Rb2ZrClI3Br2 [Cm]
functional: r2SCAN meta-GGA
a: 10.61 angstrom
unit-cell edge length b: 11.70 angstrom
unit-cell edge length c: 7.695 angstrom
density: 3.949 g/cm³
mean nearest-neighbour distance: 2.862 angstrom
conventional-cell β: 132.5 deg

La2PdSn [P4/mmm]
functional: LAK
remark: doubtful: it includes the strain energy of another functional's geometry
excess enthalpy over a mechanical mixture of Pm-3m Pd3Sn and Pm-3m La3Sn: -217.8 meV/atom

ordered AlP0.25Sb0.75 [P-4m2]
functional: r2SCAN meta-GGA
volume: 27.0 Å^3/atom

Sn2Si3Ge3 [Pm], +2% uniaxial strain along [001], other dimensions held
functional: DFT (PBEsol)
strain energy: 3.897 meV/atom
longitudinal stress in uniaxial tension (+) or compression (−): 2.544 GPa

Ti2NbV2Fe [C2/m], -4.5% biaxial strain in the (100) plane, other dimensions held
functional: optB86b-vdW
remark: doubtful: the average over energy may be far from the value at the Fermi level itself, and can even change the other way
near-Fermi-level density of states (DOS, window half-width ≈ 0.2 eV): 0.831 states/eV per atom

VAg [P4/nmm], on the lattice of TiAg
functional: DFT (PBEsol)
remark: doubtful
mean Fermi velocity ⟨vF⟩: 2.724 10⁵ m/s

ordered Cd0.25Hg0.25Zn0.5Te [Cm], +2% uniaxial strain along [100]
functional: r2SCAN meta-GGA
strain energy: 2.416 meV/atom
longitudinal stress in uniaxial tension (+) or compression (−): 1.222 GPa

MgGa2O4 [R3m]
functional: DFT (PBEsol)
E_f: -2.19 eV atom⁻¹